Calculated properties

* BaBi₂O₄ in #12: Boltzmann equation in the hybrid HSE06+D3 (remark: relaxed again to a c axis 12% shorter than its try's) ratio of the best direction's lattice thermal conductivity to the worst's at 300 K by the Boltzmann equation in HSE06 4.84, share of the lattice thermal conductivity that is tunnelling between modes at 300 K by the Boltzmann equation in HSE06 12.21 %, mean width of the phonons, as a share of their frequency, at 300 K by the Boltzmann equation in HSE06 3.50 %, lattice thermal conductivity in its worst direction at 300 K by the Boltzmann equation in HSE06 1.14 W/(m K), mean lattice thermal conductivity in HSE06 at 300 K 2.74 W/(m K)
* FeCo4Al3 in Im-3m: r2SCAN, Reuss's bound at 300 K Reuss bulk modulus at 300 K by r2SCAN 184.9 GPa
* MnP-type PdSi in #62: DFT (r2SCAN) net moment 0.0 μB per atom
* Ca₂(O₂)Cl₂ in #12: evGW0 calculated band gap 7.9 eV
* Ga₂GeTe in #122: an optimally tuned hybrid with spin-orbit coupling calculated band gap 1.0 eV
* MnP-type NiSi in #62, wavelength: 633, thickness: 10: DFT (r2SCAN) yellowness b* 4, chroma C* 5, share of sunlight that a flat surface absorbs 47 %, transmittance of daylight through a film 10 nm thick 22 %, width of the hyperbolic range of photon energy 0.00 eV, contrast of the reflectance between polarisations at 633 nm 6 points
* Hf3ZrN4 in R-3m: DFT (r2SCAN) root-mean-square Fermi velocity 9.82 10⁵ m/s, plasma frequency along a 8.18 eV, plasma frequency along b 8.18 eV, plasma frequency along c 7.62 eV
* Zn₂Ge₂AsP₃ in #5: Boltzmann equation in r2SCAN share of the lattice thermal conductivity that is tunnelling between modes at 300 K by the Boltzmann equation in r2SCAN 0.32 %, ratio of the best direction's lattice thermal conductivity to the worst's at 300 K by the Boltzmann equation in r2SCAN 1.14, lattice thermal conductivity in its worst direction at 300 K by the Boltzmann equation in r2SCAN 26.57 W/(m K), mean width of the phonons, as a share of their frequency, at 300 K by the Boltzmann equation in r2SCAN 0.71 %, mean lattice thermal conductivity at 300 K by the Boltzmann equation in r2SCAN 27.97 W/(m K)
* Ba3HgTl in Cmcm: r2SCAN+rVV10 bulk modulus 18 GPa
* ZrNi₃Ga₂ in #194: DFT (r2SCAN) (remark: the magnetic order is undecided) largest atomic moment 0.25 μB, magnetisation 0.00 T, size of the spin polarisation at Fermi level 0.00 %, lead of parallel spins over the best other order -2 meV per magnetic atom
* Y2Co3 in Cmce: r2SCAN+rVV10 shear modulus 36 GPa, Young's modulus 95 GPa
* Y₃Ag₃Al₈ in #71: DFT (r2SCAN) energy of formation -0.4 eV per atom
* Ca₄ZnO₅ in #79: ensemble Monte Carlo (on r2SCAN's valleys corrected by HSE06) mean velocity of electrons over their first 50 nm at 300 kV/cm 1.05 10⁷ cm/s, drift velocity of electrons at 300 kV/cm 1.08 10⁷ cm/s
* YSb₃S₆ (101̄) surface in #11: r2SCAN+rVV10 surface energy 0.3 J/m²
* Zn₃TeSe₂ in #9: Boltzmann equation in r2SCAN share of the lattice thermal conductivity that is tunnelling between modes at 300 K by the Boltzmann equation in r2SCAN 1.75 %, ratio of the best direction's lattice thermal conductivity to the worst's at 300 K by the Boltzmann equation in r2SCAN 1.14, lattice thermal conductivity in its worst direction at 300 K by the Boltzmann equation in r2SCAN 10.04 W/(m K), mean width of the phonons, as a share of their frequency, at 300 K by the Boltzmann equation in r2SCAN 0.95 %, mean lattice thermal conductivity at 300 K by the Boltzmann equation in r2SCAN 10.82 W/(m K)
* Zr₃Zn₂O (221) surface in #213: DFT (r2SCAN) surface energy 1.7 J/m²